With r2SCAN, we obtain for Nb3Al2C [P4132] a λ × mean-squared phonon energy from r2SCAN (SOC correction included, if any) of 281 meV² and an ω_log of 25.3 meV. With strained cells' levels (r²SCAN, without spin-orbit coupling), we obtain for chalcopyrite MgP2Sn a CBM deformation potential E_def of 4.1 eV. Calculations on the (104) face of GaGe3Ti2 [Amm2] with r2SCAN yield an E_surf of 1.42 J m⁻². With vdW-DF3-opt2, we obtain for Ba2CuZn [P63/mmc] a net magnetic moment μ of 0.00 Bohr magnetons per atom. Calculations on Li4Fe(P3O9)2·4H2O [P-1] with Boltzmann equation in r²SCAN+U (remark: without scattering by spins) yield a ratio of the largest to the smallest principal lattice thermal conductivity at 300 K in r2SCAN with a Hubbard U correction of 1.35, a r2SCAN+U phonon thermal conductivity at 300 K in the direction of poorest heat conduction of 1.45 W/(m·K) and a Tr(κ_ph)/3 at 300 K from the phonon Boltzmann equation at the r2SCAN+U level of 1.72 W/(m·K). Calculations on AlN4Ti3 [Pm-3m] with r2SCAN yield a formation energy of -1.71 eV/atom. Calculations on Ca2O8Ti3 [C2/m] with Boltzmann equation in r²SCAN+U yield a coherence fraction κ_C/κ_L at 300 K (r2SCAN+U, BTE) of 15.27 %, a κ_lat anisotropy ratio (max/min) at 300 K from BTE calculations using r2SCAN with a Hubbard U correction of 1.36, a r2SCAN+U BTE phonon thermal conductivity κ_ph in the direction of poorest heat conduction at 300 K of 3.93 W/(m·K), an average frequency-normalised phonon broadening at 300 K from r2SCAN+U Boltzmann transport calculations of 4.83 % and a r2SCAN+U direction-averaged lattice thermal conductivity κ_L at 300 K of 4.57 W/(m·K). Calculations on ordered BaZr0.75Ti0.25O3 [P4/mmm] with r²SCAN with independent particles and HSE06's gap yield a V-number of 28.0, a spread of the absorption onset energy E_onset between polarisations of 0.79 eV, an independent-particle electronic dielectric constant of 4.37, a photovoltaic efficiency limit for an absorber thickness of 500 nm of 0.8 % and an α(589 nm) of 0.00 per μm. With r2SCAN, we obtain for ordered Cd0.5Zn1.5AuGaS4 [P1] a net magnetic moment μ of 0.00 Bohr magnetons per atom. Calculations on the (0001) face of BrSb2Te [R-3m] with r²SCAN+rVV10 yield an E_surf of 0.11 J m⁻². Calculations on zircon-type lanthanum vanadate with HSE06 yield a formation energy of -3.16 eV/atom. With r2SCAN, we obtain for Nb10C7 [C2/m] a crystallographic density D_x of 7.60 g/cc, an energy above the convex hull of competing phases of 46 meV per atom, an atomisation energy per atom of 7.53 eV/atom and an electronic DOS g(E_F) of 0.34 per eV per atom. With HSE06, we obtain for BaMn2O9P2 [C2] (temperature: 300) (remark: without scattering by spins) a κ_L along the highest-κ_L direction (BTE, HSE06, 300 K) of 4.25 W/(m·K), an average isotopically pure lattice thermal conductivity at 300 K (BTE, HSE06) of 2.74 W/(m·K), a 300 K lattice thermal conductivity (LTC) along a from the Peierls–Boltzmann equation using HSE06 of 4.23 W/(m·K), a HSE06 phonon thermal conductivity in the b direction at 300 K from Boltzmann transport theory of 2.68 W/(m·K) and a κ_L along c at 300 K (HSE06, phonon BTE) of 1.37 W/(m·K). With r2SCAN, we obtain for WPd12 [Im-3] an intermediate-to-maximum principal plasma frequency ratio of 1, a solar absorptance α_s (flat surface) of 37 %, a luminous transmittance in daylight (200 nm film) of 0.00 %, a −ε_1/ε_2 at 555 nm of 0.07, a 555 nm reflectivity of 59 % and a polarization contrast in reflectance at 555 nm of 0 points. With Boltzmann equation in PBEsol, we obtain for MgCdSn2P4 [I-4] (temperature: 300) a directionally averaged lattice thermal conductivity κ_l at 300 K from the phonon BTE with PBEsol force constants of 12.76 W/(m·K), a lattice thermal conductivity along the least conductive direction at 300 K (BTE, PBEsol) of 12.70 W/(m·K), a lattice thermal conductivity anisotropy κ_max/κ_min at 300 K (PBEsol, BTE) of 1.01, a mean relative phonon linewidth at 300 K (BTE, PBEsol) of 0.62 % and a ratio of off-diagonal to total phonon thermal conductivity at 300 K in a PBEsol BTE calculation of 0.42 %. With r2SCAN, we obtain for Cu3InTe4 [P3m1] a formation energy of -0.13 eV/atom. Calculations on Rh3Sb [Pmmn] with r2SCAN yield a formation energy of -0.20 eV/atom. With strained cells' levels (r²SCAN, without spin-orbit coupling), we obtain for Bi2GeTe4 [R-3m] a CBM deformation potential E_def of 3.1 eV. With r2SCAN, we obtain for Mg2C [Fm-3m] a lattice thermal conductivity along the most conductive direction at 300 K (BTE, r2SCAN) of 30.70 W/(m·K). With an optimally tuned hybrid (PBE-based), we obtain for CaHIS [P63mc] a tuned SR EXX fraction of 52.3 % and a position variance ⟨r²⟩ − ⟨r⟩² of the tuning Wannier function of 2.72 Å². Calculations on Mn3Fe13 [Amm2] with r2SCAN yield a formation energy of 0.08 eV/atom. Calculations on O6Sc3Y [Ia-3] with r2SCAN yield a crystallographic density D_x of 4.21 g/cc, an energy above the convex hull of competing phases of 33 meV per atom and an atomisation energy per atom of 7.15 eV/atom. Calculations on Al6CoSi2 [P-62m] with phonons alone in r²SCAN, at 300 K yield an electronic mean free path ℓ at T = 300 K from r²SCAN, with any spin–orbit coupling correction included of 16.4 nm and an intrinsic (phonon-limited) resistivity ρ at 300 K of 11.88 uOhm cm. With r2SCAN, we obtain for AlNi4Si3 [R3] a compression modulus of 199 GPa.